Simulation summary

gamma-lithium aluminum oxide | rigid-ion Morse (force field) | bulk modulus: 126 GPa
rhombohedral cadmium germanium phosphide in R3m, P = 12 GPa | PBEsol | density of states within about 0.2 eV of the Fermi level: 0.281 states/eV per atom | mean Fermi velocity: 4.230 10⁵ m/s
WCu in R-3m | PBEsol | density of states within about 0.2 eV of the Fermi level: 0.620 states/eV per atom | mean Fermi velocity: 5.787 10⁵ m/s
tetragonal Rb3Ca2Cl7 in I4/mmm, (110) plane strained biaxially by +1% | PBEsol | mean electron effective mass: 0.43 electron masses